Calculated properties

Formula  System  Functional  Remark  Highest harmonic wavenumber of the defect with the host atoms frozen [cm^-1]  net Bader charge of that oxygen atom [e]
interstitial O in a-InGaZnO₄ at a reduced density of 4.75 g/cm³  charge -2, as an oxide ion, with O bonded to Ga at 1.83 Å, Zn at 2.02 Å, In at 2.12 Å  DFT (r2SCAN)  a learned potential made the glass  655  -1.29